Relaxed structures from a DFT study of an O vacancy near the interface of nitrided SiO2 on the polar faces of 4H-SiC

They can include metastable forms and reference structures, such as a clean host or a free molecule. Learned potentials proposed many of the starting structures, and made any amorphous part.

A reaction's end (C83H4N13O61Si122, charge +1), relaxed in r2SCAN:
283
Lattice="11.0972 0 0 -0.4268 11.089 0 -0.4669 -0.38 26.8402" pbc="T T T"
C 8.006 0.701 0.528
C 2.047 2.051 0.714
C 3.307 7.28 0.689
C 0.22 7.943 0.678
C 10.147 2.932 0.795
C 6.354 6.512 0.753
N 5.021 1.374 0.92
C 1.233 5.054 0.865
N 8.389 8.783 0.878
N 5.42 9.562 0.86
N 2.465 10.245 0.933
N 10.56 10.967 0.89
N 7.112 3.605 0.959
N 4.209 4.28 0.97
N 9.266 5.82 0.995
Si 9.749 1.13 1.311
Si 5.042 7.85 1.286
Si 2.01 8.545 1.323
Si 10.06 9.284 1.297
Si 7.117 10 1.253
Si 1.594 0.318 1.367
Si 6.693 1.903 1.351
Si 3.776 2.585 1.369
Si 0.783 3.329 1.429
Si 8.792 4.135 1.43
Si 5.857 4.773 1.436
Si 2.961 5.51 1.431
Si 8.064 7.072 1.403
Si 4.153 10.755 1.364
Si -0.143 6.246 1.465
C 9.695 1.132 3.211
C 6.724 1.856 3.239
C 5.006 7.773 3.198
C 2.005 8.495 3.222
C 10.137 9.238 3.207
C 7.142 10.03 3.18
C 4.154 10.732 3.248
C 1.591 0.376 3.251
C 3.726 2.59 3.26
C 0.759 3.332 3.292
C 8.844 4.087 3.295
C 5.87 4.827 3.299
C 2.896 5.563 3.295
C -0.107 6.287 3.314
C 7.992 7.056 3.275
Si 8.849 10.487 3.847
Si 6.288 0.14 3.879
Si 3.299 0.869 3.895
Si 0.312 1.604 3.887
Si 8.419 2.353 3.89
Si 5.439 3.09 3.901
Si 2.466 3.829 3.916
Si 10.559 4.561 3.923
Si 7.569 5.329 3.922
Si 4.596 6.063 3.907
Si 1.603 6.787 3.908
Si 9.702 7.538 3.906
Si 6.712 8.298 3.86
Si 3.721 9.006 3.864
Si 0.734 9.736 3.874
C 6.285 0.141 5.78
C 3.299 0.876 5.788
C 0.309 1.61 5.778
C 8.421 2.354 5.783
C 5.441 3.096 5.789
C 2.456 3.837 5.799
C 10.558 4.572 5.802
C 7.567 5.328 5.802
C 4.59 6.066 5.794
C 1.596 6.794 5.798
C 9.697 7.541 5.792
C 6.704 8.287 5.769
C 3.719 9.007 5.772
C 0.736 9.739 5.772
C 8.845 10.483 5.753
Si 1.59 0.373 6.4
Si 9.698 1.114 6.396
Si 6.715 1.863 6.418
Si 3.736 2.603 6.413
Si 0.744 3.339 6.41
Si 8.841 4.088 6.408
Si 5.861 4.828 6.422
Si 2.884 5.567 6.416
Si -0.12 6.308 6.411
Si 7.987 7.055 6.418
Si 5.003 7.789 6.418
Si 2.016 8.517 6.422
Si 10.125 9.262 6.411
Si 7.137 10.003 6.407
Si 4.15 10.733 6.414
C 1.59 0.373 8.283
C 9.694 1.113 8.277
C 6.712 1.87 8.31
C 3.738 2.61 8.293
C 0.741 3.344 8.292
C 8.832 4.096 8.282
C 5.853 4.829 8.312
C 2.883 5.571 8.296
C -0.128 6.317 8.289
C 7.986 7.054 8.313
C 4.998 7.787 8.312
C 2.011 8.52 8.323
C 10.124 9.269 8.308
C 7.132 10.003 8.304
C 4.146 10.735 8.314
Si -0.112 -0.096 8.938
Si 7.991 0.638 8.939
Si 5.002 1.375 8.944
Si 2.039 2.088 8.892
Si 10.097 2.847 8.871
Si 7.135 3.601 8.939
Si 4.148 4.335 8.949
Si 1.167 5.104 8.892
Si 9.271 5.814 8.933
Si 6.276 6.556 8.945
Si 8.416 8.782 8.943
Si 3.292 7.289 8.958
Si 0.296 8.032 8.953
Si 5.426 9.505 8.951
Si 2.436 10.245 8.958
C 10.086 2.849 10.724
C -0.108 -0.083 10.848
C 7.99 0.647 10.842
C 4.995 1.379 10.844
C 2.046 2.082 10.757
C 7.138 3.61 10.838
C 1.164 5.119 10.756
C 9.27 5.815 10.837
C 6.275 6.558 10.844
C 8.416 8.793 10.842
C 4.147 4.341 10.86
C 3.28 7.285 10.869
C 0.28 8.033 10.866
C 5.418 9.498 10.857
C 2.427 10.243 10.876
Si 0.732 3.348 11.161
Si 9.71 1.158 11.447
Si 8.865 4.08 11.444
Si 7.989 7.062 11.443
Si 1.591 0.408 11.509
Si 6.701 1.886 11.453
Si 3.705 2.614 11.469
Si 5.863 4.836 11.482
Si 2.844 5.554 11.491
Si -0.124 6.291 11.489
Si 4.986 7.766 11.499
Si 1.984 8.51 11.495
Si 10.118 9.296 11.485
Si 7.123 10.014 11.468
Si 4.144 10.74 11.475
C 0.731 3.345 12.887
C 6.684 1.902 13.331
C 7.993 7.075 13.312
C 9.724 1.19 13.353
C 3.688 2.629 13.385
C 8.896 4.074 13.37
C 5.896 4.851 13.401
C 2.819 5.52 13.431
C -0.138 6.27 13.446
C 4.964 7.74 13.426
C 1.962 8.503 13.387
C 10.109 9.332 13.404
C 7.114 10.027 13.366
C 4.141 10.729 13.375
C 1.591 0.434 13.511
Si 0.357 1.859 13.914
Si 8.408 2.384 13.936
Si 2.21 3.755 13.9
Si -0.379 4.402 13.909
Si 7.65 5.351 13.934
Si 3.68 8.999 13.943
Si 6.263 0.177 13.969
Si 3.334 0.905 14.017
Si 5.419 3.151 14
Si 9.669 7.601 13.965
Si 6.694 8.279 13.985
Si 8.805 10.576 13.97
Si 4.542 5.983 14.059
Si 1.554 6.744 14.076
Si 0.713 9.763 14.085
C 0.733 3.326 15.21
H 6.702 8.267 15.467
O 3.647 0.987 15.646
O 8.398 2.238 15.585
O 7.902 5.481 15.559
O 3.474 8.951 15.572
O 8.566 10.779 15.621
N 6.323 0.439 15.73
O 4.527 5.702 15.707
N 9.48 7.803 15.684
N 5.374 3.136 15.774
N 0.723 9.445 15.848
N 1.593 6.799 15.857
Si 7.942 0.808 16.219
Si 5.064 1.491 16.293
H 0.718 3.304 16.3
Si 2.117 8.428 16.289
Si 8.936 6.355 16.445
Si 4.982 4.527 16.747
O 10.3 5.469 16.725
Si 10.455 8.791 16.712
Si 0.572 6.266 17.169
O 0.001 7.697 17.741
O 7.973 0.976 17.826
O 3.881 3.937 17.843
O 6.048 5.24 17.765
O 8.162 6.83 17.76
O 2.59 8.334 17.818
O 4.9 1.532 17.916
O 9.721 9.693 17.872
Si 6.81 6.435 18.539
O 1.135 5.651 18.588
O 2.386 1.943 18.749
Si 3.883 2.554 18.69
O 5.896 7.784 18.691
O 0.073 0.742 18.914
O 1.818 10.373 19.188
Si 9.926 10.476 19.247
Si 7.499 0.583 19.309
Si 2.359 8.847 19.31
O 5.919 10.504 19.314
Si 1.61 0.749 19.467
Si 5.423 8.975 19.687
O 8.404 10.761 19.836
O 7.386 5.907 19.962
Si 0.641 6.341 20.006
O 3.837 8.933 19.973
O 10.1 6.122 20.093
O 1.349 7.834 20.091
O 4.36 2.608 20.228
O 8.814 3.715 20.459
Si 8.758 5.362 20.642
O -0.505 9.876 20.634
Si 7.844 2.492 20.953
H 8.17 10.348 20.988
O 1.486 0.858 21.096
O 6.136 8.608 21.084
O 1.178 5.626 21.36
O 6.499 3.229 21.493
Si 5.066 2.488 21.665
Si 0.243 10.739 21.83
O 5.5 0.975 22.115
O 7.898 10.209 22.084
O 8.529 1.703 22.23
O 8.597 5.684 22.218
Si 6.687 9.096 22.481
O 10.608 0.232 22.794
O 4.096 3.041 22.805
O 1.261 9.922 22.777
Si 9.034 0.367 22.98
Si 1.319 5.728 22.964
O 7.429 7.914 23.192
Si 7.774 6.356 23.419
O 2.381 6.859 23.411
O 5.612 9.85 23.383
O 1.881 4.302 23.457
Si 5.362 0.222 23.554
O 6.399 5.546 23.665
O -0.054 6.083 23.727
O 3.797 0.11 23.814
Si 3.217 3.618 24.03
Si 2.069 10.315 24.143
O 8.534 -0.005 24.463
O 4.625 7.278 24.608
O 8.66 6.446 24.745
O 6.131 0.956 24.788
O 4.183 4.66 24.791
Si 5.308 5.815 24.823
Si 3.023 7.467 24.758
O 2.579 8.997 24.888
O 2.677 2.489 25.047
O 1.568 0.106 25.113
Si 10.162 6.019 25.086
O -0.023 2.113 25.203
O 8.341 2.337 25.288
Si 7.602 0.881 25.51
O 10.041 4.439 25.458
Si 1.457 1.622 25.688
Si 9.783 2.889 25.827
O 2.581 6.671 26.105
O -0.292 7.142 26.1
O 6.136 5.867 26.196
H 0.819 4.68 26.616

A reaction's end (C83H4N13O61Si122, charge +1), relaxed in r2SCAN:
283
Lattice="11.0972 0 0 -0.4268 11.089 0 -0.4669 -0.38 26.8402" pbc="T T T"
C 7.983 0.692 0.553
C 2.036 2.055 0.706
C 3.297 7.286 0.697
C 0.219 7.937 0.679
C 10.134 2.929 0.793
C 6.349 6.512 0.755
N 5.009 1.371 0.922
C 1.219 5.051 0.859
N 8.378 8.779 0.886
N 5.409 9.558 0.866
N 2.453 10.242 0.936
N 10.547 10.964 0.892
N 7.099 3.6 0.966
N 4.197 4.279 0.968
N 9.255 5.818 1.003
Si 9.733 1.126 1.31
Si 5.034 7.847 1.288
Si 1.999 8.544 1.333
Si 10.051 9.28 1.289
Si 7.105 9.997 1.26
Si 1.581 0.318 1.356
Si 6.681 1.897 1.356
Si 3.763 2.583 1.363
Si 0.769 3.325 1.423
Si 8.781 4.129 1.429
Si 5.846 4.771 1.432
Si 2.949 5.509 1.423
Si 8.054 7.07 1.407
Si 4.142 10.751 1.362
Si -0.154 6.243 1.464
C 1.58 0.373 3.246
C 9.685 1.127 3.212
C 6.711 1.851 3.244
C 4.997 7.767 3.201
C 1.995 8.491 3.229
C 10.129 9.232 3.205
C 7.13 10.021 3.187
C 4.143 10.727 3.249
C 3.715 2.586 3.258
C 0.748 3.328 3.289
C 8.833 4.081 3.296
C 5.858 4.823 3.299
C 2.884 5.559 3.291
C -0.117 6.281 3.315
C 7.983 7.051 3.28
Si 8.839 10.479 3.843
Si 6.277 0.134 3.878
Si 3.288 0.864 3.89
Si 0.301 1.599 3.882
Si 8.408 2.347 3.888
Si 5.427 3.085 3.898
Si 2.454 3.824 3.911
Si 10.549 4.555 3.92
Si 7.558 5.322 3.92
Si 4.585 6.056 3.904
Si 1.593 6.781 3.906
Si 9.693 7.532 3.904
Si 6.701 8.29 3.862
Si 3.712 9 3.864
Si 0.723 9.733 3.87
C 6.274 0.132 5.78
C 3.289 0.868 5.786
C 0.299 1.602 5.776
C 8.411 2.346 5.782
C 5.43 3.089 5.788
C 2.446 3.83 5.796
C 10.547 4.564 5.801
C 7.556 5.318 5.802
C 4.578 6.057 5.793
C 1.586 6.785 5.798
C 9.688 7.531 5.792
C 6.694 8.276 5.771
C 3.71 8.998 5.773
C 0.726 9.731 5.771
C 8.835 10.474 5.752
Si 1.579 0.365 6.394
Si 9.688 1.105 6.389
Si 6.705 1.855 6.411
Si 3.725 2.596 6.408
Si 0.734 3.331 6.405
Si 8.832 4.079 6.404
Si 5.85 4.819 6.419
Si 2.874 5.558 6.414
Si -0.129 6.299 6.408
Si 7.977 7.044 6.415
Si 4.992 7.778 6.415
Si 2.006 8.508 6.418
Si 10.116 9.253 6.407
Si 7.127 9.993 6.402
Si 4.139 10.724 6.408
C 1.579 0.362 8.278
C 9.685 1.101 8.272
C 6.702 1.859 8.305
C 3.727 2.6 8.29
C 0.732 3.335 8.29
C 8.823 4.086 8.28
C 5.843 4.818 8.312
C 2.873 5.559 8.298
C -0.136 6.305 8.29
C 7.976 7.04 8.312
C 4.987 7.773 8.312
C 2.001 8.507 8.321
C 10.115 9.256 8.305
C 7.122 9.99 8.3
C 4.135 10.723 8.309
Si -0.123 -0.109 8.929
Si 7.982 0.625 8.927
Si 4.991 1.363 8.933
Si 2.028 2.077 8.884
Si 10.089 2.835 8.865
Si 7.126 3.59 8.932
Si 4.139 4.324 8.948
Si 1.16 5.093 8.893
Si 9.264 5.803 8.931
Si 6.267 6.543 8.944
Si 0.287 8.019 8.949
Si 8.407 8.768 8.935
Si 5.415 9.491 8.942
Si 2.423 10.232 8.948
Si 3.283 7.276 8.957
C 2.033 2.068 10.749
C 10.08 2.835 10.719
C -0.12 -0.099 10.84
C 7.981 0.63 10.829
C 4.983 1.363 10.832
C 7.13 3.595 10.832
C 1.16 5.107 10.762
C 9.266 5.801 10.84
C 6.267 6.542 10.847
C 8.407 8.776 10.835
C 5.405 9.48 10.849
C 4.138 4.327 10.864
C 3.271 7.269 10.873
C 0.272 8.017 10.866
C 2.413 10.227 10.865
Si 0.725 3.334 11.157
Si 9.7 1.143 11.432
Si 6.691 1.869 11.431
Si 8.858 4.064 11.434
Si 7.982 7.046 11.44
Si 7.111 9.996 11.448
Si 1.578 0.394 11.494
Si 3.692 2.596 11.458
Si 5.857 4.819 11.482
Si 2.839 5.541 11.502
Si -0.128 6.277 11.495
Si 4.978 7.748 11.499
Si 1.975 8.496 11.492
Si 10.109 9.279 11.473
Si 4.128 10.723 11.454
C 0.725 3.332 12.885
C 9.711 1.173 13.343
C 6.674 1.877 13.307
C 7.988 7.059 13.312
C 7.099 10.006 13.343
C 4.119 10.709 13.348
C 3.672 2.604 13.372
C 8.893 4.054 13.359
C 5.896 4.824 13.407
C 4.958 7.72 13.435
C 1.954 8.491 13.388
C 10.098 9.312 13.393
C 1.573 0.418 13.489
C 2.82 5.506 13.461
C -0.136 6.258 13.467
Si 6.234 0.151 13.922
Si 0.346 1.842 13.904
Si 8.393 2.368 13.911
Si 2.202 3.736 13.903
Si -0.384 4.385 13.909
Si 7.656 5.331 13.931
Si 3.672 8.984 13.938
Si 8.793 10.553 13.935
Si 3.311 0.881 13.999
Si 5.404 3.112 13.976
Si 9.663 7.586 13.968
Si 6.688 8.263 13.978
Si 4.553 5.957 14.082
Si 1.561 6.744 14.105
Si 0.7 9.755 14.07
C 0.718 3.3 15.209
O 7.968 5.455 15.547
H 6.707 8.266 15.462
O 3.596 0.936 15.636
O 8.357 2.213 15.572
O 3.475 8.97 15.569
O 8.533 10.746 15.589
N 6.27 0.387 15.684
N 5.343 3.054 15.737
O 4.596 5.665 15.738
N 9.482 7.798 15.693
N 0.706 9.471 15.835
N 1.625 6.844 15.897
Si 7.882 0.769 16.12
Si 5.011 1.433 16.285
H 0.701 3.276 16.298
Si 2.116 8.494 16.312
Si 8.975 6.337 16.451
Si 5.03 4.432 16.724
Si 10.453 8.802 16.703
O 10.353 5.484 16.756
Si 0.607 6.307 17.206
O 6.248 4.928 17.693
O 7.867 0.83 17.757
O 8.171 6.77 17.77
O 0.015 7.742 17.756
O 2.564 8.559 17.849
O 4.893 1.472 17.913
O 3.936 3.91 17.852
O 9.693 9.716 17.863
O 1.191 5.711 18.619
Si 6.945 6.084 18.558
O 0.398 0.604 18.839
Si 4.066 2.588 18.792
Si 7.766 -0.203 18.918
O 5.862 7.254 18.869
O 2.593 2.022 19.146
O 6.153 9.895 19.09
Si 10.106 10.461 19.244
Si 2.491 8.88 19.411
O 2.189 10.46 19.573
Si 1.789 0.758 19.69
O 9.046 -0.19 19.811
Si 5.529 8.5 19.807
O 7.614 5.509 19.9
O 3.97 8.678 20.034
Si 0.739 6.402 20.052
O 1.45 7.874 20.127
H 7.956 2.128 20.211
O 4.839 2.821 20.19
O 10.203 6.295 20.156
O -0.368 9.783 20.586
Si 8.918 5.597 20.865
O 6.275 8.358 21.209
O 1.336 0.876 21.252
O 9.185 4.057 21.329
O 1.262 5.655 21.388
Si 8.14 2.828 21.51
Si 5.249 2.642 21.748
Si 0.212 10.627 21.889
O 6.676 3.386 21.953
O 5.544 1.085 22.114
O 8.514 6.475 22.143
O 7.577 10.405 22.15
O 8.739 1.781 22.584
Si 6.582 9.2 22.554
O 4.069 3.12 22.728
O 10.508 -0.111 22.841
O 1.307 9.87 22.798
Si 1.333 5.776 22.999
Si 8.969 0.251 23.056
O 5.243 9.817 23.183
Si 5.288 0.261 23.497
O 1.912 4.375 23.519
Si 7.73 6.702 23.524
O 2.33 6.957 23.456
O 7.262 8.236 23.612
O 6.447 5.721 23.653
O -0.087 6.064 23.706
O 3.717 0.286 23.775
Si 3.247 3.645 24.024
Si 2.086 10.372 24.145
O 8.585 -0.071 24.602
O 4.612 7.297 24.644
O 6.14 0.849 24.759
O 4.266 4.651 24.773
Si 5.336 5.856 24.819
O 8.68 6.547 24.788
Si 3.026 7.542 24.786
O 2.679 9.1 24.916
O 2.678 2.525 25.043
O 1.541 0.133 25.103
Si 10.154 6.024 25.087
O -0.035 2.15 25.196
O 8.287 2.319 25.336
O 9.968 4.446 25.448
Si 7.59 0.834 25.532
Si 1.447 1.653 25.671
Si 9.743 2.885 25.817
O 2.557 6.723 26.111
O -0.257 7.119 26.106
O 6.157 5.886 26.201
H 0.799 4.675 26.609

A reaction's end (C83H4N13O61Si122, charge +1), relaxed in r2SCAN:
283
Lattice="11.0972 0 0 -0.4268 11.089 0 -0.4669 -0.38 26.8402" pbc="T T T"
C 8.001 0.699 0.537
C 2.038 2.048 0.713
C 3.299 7.28 0.689
C 0.217 7.941 0.681
C 10.13 2.926 0.782
C 6.351 6.51 0.754
N 5.016 1.373 0.916
C 1.224 5.052 0.86
N 8.383 8.78 0.88
N 5.415 9.56 0.86
N 2.46 10.243 0.933
N 10.553 10.964 0.892
N 7.106 3.603 0.954
N 4.201 4.278 0.968
N 9.26 5.818 0.994
Si 9.744 1.124 1.317
Si 5.036 7.847 1.285
Si 2.004 8.544 1.327
Si 10.055 9.281 1.298
Si 7.111 9.993 1.259
Si 1.588 0.314 1.368
Si 6.685 1.902 1.352
Si 3.769 2.584 1.368
Si 0.774 3.326 1.423
Si 8.783 4.135 1.43
Si 5.849 4.772 1.435
Si 2.953 5.509 1.429
Si 8.058 7.07 1.405
Si 4.147 10.752 1.364
Si -0.15 6.245 1.467
C 9.69 1.131 3.212
C 6.718 1.854 3.238
C 5.001 7.77 3.197
C 1.999 8.493 3.224
C 10.132 9.236 3.208
C 7.136 10.028 3.182
C 4.149 10.731 3.248
C 1.585 0.374 3.251
C 3.719 2.588 3.258
C 0.75 3.33 3.286
C 8.838 4.085 3.293
C 5.864 4.824 3.298
C 2.889 5.561 3.293
C -0.113 6.285 3.314
C 7.988 7.054 3.276
Si 8.844 10.484 3.849
Si 6.282 0.138 3.88
Si 3.294 0.867 3.896
Si 0.307 1.602 3.888
Si 8.413 2.352 3.891
Si 5.432 3.088 3.901
Si 2.459 3.827 3.914
Si 10.553 4.56 3.923
Si 7.563 5.327 3.923
Si 4.59 6.06 3.907
Si 1.598 6.785 3.909
Si 9.696 7.536 3.908
Si 6.706 8.295 3.862
Si 3.716 9.004 3.865
Si 0.729 9.734 3.876
C 6.28 0.139 5.78
C 3.294 0.874 5.788
C 0.303 1.608 5.778
C 8.416 2.352 5.783
C 5.436 3.094 5.788
C 2.45 3.835 5.796
C 10.552 4.57 5.801
C 7.562 5.326 5.802
C 4.585 6.064 5.793
C 1.591 6.793 5.798
C 9.692 7.539 5.793
C 6.699 8.285 5.769
C 3.714 9.005 5.772
C 0.73 9.737 5.773
C 8.84 10.482 5.754
Si 1.584 0.372 6.402
Si 9.693 1.112 6.397
Si 6.71 1.861 6.419
Si 3.73 2.602 6.413
Si 0.738 3.337 6.411
Si 8.837 4.086 6.409
Si 5.856 4.826 6.423
Si 2.879 5.565 6.417
Si -0.124 6.307 6.413
Si 7.982 7.053 6.42
Si 4.998 7.787 6.419
Si 2.011 8.515 6.424
Si 10.12 9.26 6.414
Si 7.132 10.001 6.409
Si 4.145 10.731 6.415
C 1.585 0.371 8.283
C 9.69 1.111 8.277
C 6.708 1.868 8.309
C 3.734 2.609 8.292
C 0.736 3.343 8.292
C 8.828 4.095 8.282
C 5.849 4.828 8.312
C 2.878 5.569 8.296
C -0.132 6.316 8.29
C 7.981 7.053 8.313
C 4.993 7.785 8.312
C 2.006 8.518 8.323
C 10.119 9.268 8.309
C 7.128 10.002 8.304
C 4.141 10.733 8.313
Si -0.117 -0.098 8.941
Si 7.987 0.636 8.941
Si 4.998 1.373 8.944
Si 2.034 2.086 8.892
Si 10.093 2.845 8.873
Si 7.131 3.6 8.94
Si 4.144 4.334 8.949
Si 1.163 5.102 8.894
Si 9.267 5.813 8.935
Si 6.272 6.554 8.947
Si 8.412 8.781 8.946
Si 3.288 7.287 8.96
Si 0.291 8.031 8.956
Si 5.422 9.503 8.952
Si 2.431 10.243 8.959
C 10.083 2.847 10.725
C 7.987 0.645 10.843
C 4.991 1.378 10.842
C 2.042 2.08 10.756
C 7.135 3.608 10.837
C 1.162 5.118 10.756
C 9.267 5.814 10.838
C 6.272 6.557 10.845
C 8.412 8.792 10.844
C -0.112 -0.084 10.851
C 4.144 4.34 10.859
C 3.276 7.284 10.869
C 0.275 8.032 10.869
C 5.415 9.497 10.857
C 2.423 10.242 10.874
Si 0.729 3.346 11.161
Si 8.862 4.078 11.444
Si 7.986 7.06 11.445
Si 1.587 0.407 11.511
Si 9.706 1.156 11.452
Si 6.698 1.885 11.453
Si 3.702 2.612 11.468
Si 5.861 4.835 11.482
Si 2.842 5.553 11.493
Si -0.126 6.289 11.492
Si 4.983 7.765 11.5
Si 1.98 8.51 11.497
Si 10.113 9.296 11.491
Si 7.12 10.013 11.472
Si 4.14 10.739 11.474
C 0.729 3.343 12.887
C 6.681 1.901 13.328
C 7.991 7.074 13.313
C 9.72 1.189 13.36
C 3.684 2.627 13.381
C 8.896 4.071 13.367
C 5.896 4.849 13.4
C 2.82 5.519 13.433
C -0.137 6.269 13.448
C 4.962 7.741 13.426
C 1.959 8.503 13.387
C 10.101 9.334 13.411
C 7.109 10.026 13.37
C 4.136 10.729 13.37
C 1.586 0.431 13.509
Si 0.355 1.857 13.916
Si 8.402 2.384 13.941
Si 2.209 3.753 13.899
Si -0.379 4.4 13.91
Si 7.652 5.348 13.933
Si 3.677 9.001 13.942
Si 6.256 0.177 13.968
Si 3.328 0.904 14.015
Si 5.416 3.148 13.996
Si 9.668 7.6 13.967
Si 6.692 8.277 13.987
Si 8.795 10.58 13.988
Si 4.544 5.983 14.059
Si 1.557 6.746 14.079
Si 0.707 9.762 14.09
C 0.734 3.321 15.209
H 6.701 8.263 15.469
O 3.632 0.989 15.644
O 8.381 2.245 15.589
O 7.923 5.469 15.556
O 3.473 8.964 15.569
O 8.541 10.794 15.637
N 6.305 0.438 15.723
O 4.542 5.709 15.707
N 9.487 7.79 15.685
N 5.367 3.132 15.767
N 1.611 6.806 15.859
N 0.717 9.444 15.851
Si 7.913 0.823 16.238
Si 5.051 1.489 16.292
H 0.72 3.297 16.299
Si 2.118 8.441 16.292
Si 8.97 6.33 16.438
Si 4.999 4.528 16.738
O 10.34 5.453 16.706
Si 10.451 8.782 16.722
Si 0.597 6.265 17.17
O 6.09 5.217 17.745
O 0.011 7.688 17.745
O 7.869 1.036 17.839
O 3.905 3.958 17.847
O 8.228 6.776 17.778
O 2.589 8.367 17.819
O 4.897 1.531 17.913
O 9.693 9.668 17.869
Si 6.86 6.398 18.529
O 1.157 5.651 18.591
Si 3.927 2.58 18.701
O 5.975 7.76 18.667
O 0.23 0.665 18.787
O 2.437 1.987 18.825
Si 9.972 10.495 19.216
Si 7.607 0.531 19.348
Si 2.435 8.845 19.332
O 2.001 10.405 19.293
O 6.041 10.447 19.389
Si 1.688 0.741 19.481
Si 5.513 8.914 19.71
O 9.009 -0.087 19.83
O 7.411 5.841 19.953
Si 0.676 6.35 20.009
O 3.924 8.859 19.96
O 10.131 6.119 20.112
O 1.411 7.827 20.096
O 4.471 2.668 20.219
O 8.854 3.71 20.556
O -0.418 9.838 20.564
Si 8.788 5.381 20.671
Si 7.822 2.506 20.924
O 1.444 0.88 21.099
O 6.167 8.46 21.105
O 1.199 5.626 21.367
O 6.536 3.22 21.607
Si 5.075 2.491 21.69
Si 0.244 10.707 21.785
O 5.479 0.966 22.113
O 7.689 10.3 22.139
O 8.595 5.743 22.233
O 8.506 1.766 22.475
Si 6.645 9.1 22.475
O 10.564 0.155 22.73
O 4.082 3.044 22.805
O 1.267 9.93 22.767
Si 9.013 0.176 23.022
Si 1.326 5.737 22.97
H 8.347 2.354 23.253
O 7.425 7.974 23.264
O 5.44 9.753 23.324
Si 7.768 6.415 23.437
O 2.382 6.871 23.418
Si 5.333 0.17 23.529
O 1.88 4.313 23.477
O 6.405 5.572 23.668
O -0.054 6.083 23.729
O 3.773 0.162 23.844
Si 3.214 3.621 24.04
Si 2.06 10.33 24.138
O 8.642 -0.063 24.572
O 4.621 7.279 24.638
O 6.196 0.872 24.73
O 4.196 4.654 24.794
Si 5.31 5.82 24.828
O 8.66 6.459 24.762
Si 3.021 7.483 24.764
O 2.584 9.016 24.882
O 1.542 0.106 25.108
O 2.673 2.494 25.058
Si 10.16 6.023 25.086
O -0.024 2.121 25.194
O 8.348 2.317 25.212
O 10.016 4.434 25.441
Si 7.627 0.827 25.524
Si 1.453 1.62 25.686
Si 9.782 2.886 25.821
O 2.563 6.684 26.105
O -0.288 7.136 26.104
O 6.143 5.858 26.201
H 0.811 4.682 26.611
